1. cubic Cu in Fm3̄m, cubic, (110) cleavage through a layer of substitutional Sn on Cu sites, 2.77 Sn atoms/nm² (1 per 4 primitive surface cells), charge-neutral supercell, cleaved between atomic layers 1.26 Å apart: r²SCAN (remark: not checked against measurements) change in rigid work of separation per Sn atom relative to the pure crystal -1.38 eV, σ_max of the rigid traction–separation curve 18.7 GPa, relative change in cohesive strength (peak traction) vs. the pure crystal -17.5 %